Formula & Symmetry & Case & Functional & E$_{surf}$ [J/m²] \\
\hline
MgLa$_{2}$ & Cmcm, orthorhombic & (100) face, d$_{slab}$ = 7.6 Å & r2SCAN & 0.8 \\